Computed values

According to HSE06 with spin–orbit coupling, negative charge carriers (e⁻) in Nb6 O16 Sr1 (space group Amm2, orthorhombic) has a maximum S²σ/τ at 300 K of 13 ×10¹⁰ W/(m K² s), a maximum S²σ/τ at 600 K of 24 ×10¹⁰ W/(m K² s) and a maximum S²σ/τ at 900 K of 36 ×10¹⁰ W/(m K² s).
At the HSE06 with spin–orbit coupling level, negative charge carriers (e⁻) in chalcopyrite MgSiAs2 shows a Seebeck coefficient (1e+18 cm⁻³ doping, 300 K) of -356 μV K⁻¹, a Seebeck coefficient (1e+19 cm⁻³ doping, 300 K) of -171 μV K⁻¹ and a Seebeck coefficient (1e+20 cm⁻³ doping, 300 K) of -56 μV K⁻¹.